interstitial C near the interface of SiO2 on the polar faces of 4H-SiC (0.5 Å into the 4H-SiC from interface 1, the Si face, (0001), of 4H-SiC against SiO2, bonded to 2 C + 1 Si at charge +2, bonded to 1 C + 3 Si at charge -2) was studied in r²SCAN (remark: one site in one model; the same calculation in HSE06 missed its lab check), where its position of the +2/+1 charge transition level relative to the valence-band maximum of 4H-SiC equals 0.26 eV and its position of the +1/0 charge transition level relative to the valence-band maximum of 4H-SiC equals 0.89 eV.
Within TASK, an O vacancy near the interface of Al2O3 on 4H-SiC(0001) (0.8 Å into the amorphous Al2O3 from interface 1, the Si face, (0001), of 4H-SiC against Al2O3, at a site bonded to 1 Al + 1 Si) (remark: one site in one model; includes a wider rearrangement of the stack; a lower structure may be missing; the same calculation in HSE06 missed its lab check) is found to have a position of the +2/0 charge transition level relative to the valence-band maximum of 4H-SiC of 0.71 eV.